Computed values

We ran HSE06 on the Ba-Cu-Ga compound BaCuGa (space group P$\bar{6}$m2) (fixed BaPdGa cell) and found that its calculated energy band gap is 0.0 eV. We ran r2SCAN0 on Zn$_{2}$Cd$_{2}$SeTe$_{3}$ (space group C2) and found that its calculated energy band gap is 2.6 eV. When Sr$_{4}$SbCl$_{5}$ (space group Immm) is calculated with HSE06, the calculated energy band gap is 2.1 eV. We ran HISS on the Cr-Au compound CrAu$_{4}$ (space group C2/m) (biaxially strained by +3% in the (001) plane) and found that its calculated energy band gap is 0.0 eV.